[ωB97X-D3(BJ)] gaseous TaF2Cl3⁻, doublet, anion of: trichlorodifluorotantalum: ∠(Cl–Ta–F)_max = 113 degrees, F–Ta–F valence angle = 135 degrees